anorpiment (As2S3) [P-1] was studied in HSE06, where its calculated minimum direct band gap equals 2.89 eV. In the lab, As2S3 (phase not stated) shows a smallest direct gap of 2.8 eV (single crystal, absorption). SmNi4P2 [Pnnm, no. 58] was studied in LDA, where its formation energy from the elements equals -0.90 eV/atom. Ba3Ru8O24 [P2/m] was studied in r2SCAN, with faces that a learned potential relaxed and DFT didn't, where its 5 nm particle formation energy from slabs optimized with a machine learning potential rather than DFT equals -1.386 eV/atom. PbSi9O20 [I-4, no. 82] was studied in r²SCAN, where its atomic volume equals 15.5 Å³ per atom. Within r²SCAN, Lu6Fe4Pd5 [Cmmm, no. 65] is found to have a crystallographic density Dx of 10.69 g/cm3, an energy relative to competing phases of 132 meV/atom, an E_coh of 4.87 eV/atom and an electronic density of states at the Fermi level N(EF) of 0.57 per eV per atom. Within r²SCAN, V4C3N [R-3m] is found to have a G-modulus of 179 GPa and an E-modulus of 452 GPa. Within r²SCAN, Ba2(O2)(OH)2 [C2/m] is found to have a clamped-ion permittivity ε∞ computed with the r2SCAN functional of 2.96. Within r²SCAN, MgTi4C2N3 [Immm, no. 71] is found to have a B0 of 256 GPa. Mo2Zn2C [P-3m1, no. 164] was studied in r2SCAN+rVV10, where its crystallographic density Dx equals 8.31 g/cm3, its energy relative to competing phases equals 103 meV/atom, its E_coh equals 4.64 eV/atom and its electronic density of states at the Fermi level N(EF) equals 0.54 per eV per atom. Within r²SCAN, Fe13Ir3 [P4/mmm, no. 123] is found to have a G-modulus of 93 GPa and an E-modulus of 242 GPa. Na4Li3Ba8AgTe8F8 [P-42m] was studied in r2SCAN+rVV10, where its net spin moment equals 0.00 μB/atom. Within HSE06+D3, AgHgTeI [Pmma, no. 51] is found to have a calculated Eg of 1.90 eV. Within r²SCAN, CaAu2Zr3O8 [P-3m1, no. 164] is found to have a calculated Eg of 2.80 eV. Within r²SCAN, rock-salt PmN is found to have a crystallographic density Dx of 7.95 g/cm3 and an energy relative to competing phases of -279 meV/atom. Within r2SCAN+rVV10, the (101) surface of Al5As3S3 [I212121] (remark: may be polar) is found to have a surface energy γ of 0.99 J/m^2. Ag8Mg3PdSi4Se16 [P-4m2, no. 115] (NM calculation) was studied in HSEsol, where its formation energy from the elements equals -0.53 eV/atom.